Crystal, Space group, Theory, Result
monoclinic Au3In3S3Te2Se, "Cm, no. 8", vdW-DF3-opt2, density of states within about 0.4 eV of the Fermi level 0.316 states/eV per atom
orthorhombic Eu3Rh8B6, "Fmmm, no. 69", PBE+U, formation energy -0.58 eV/atom